Simulation summary

- diamond cubic Si (space group Fd-3m), interstitial Co, charge +1, spin 1, about Td symmetry, nucleus: Si with 4 Si at 2.35 to 2.39 Å and 1 Co at 2.43 Å, 2.43 Å from the atom with the most spin, mean of 4 alike: DFT-HSE06 (remark: the isotropic part lacks core polarization) isotropic ²⁹Si hyperfine coupling a -6.26 MHz, axial ²⁹Si hyperfine coupling b (A∥ = a + 2b) 1.06 MHz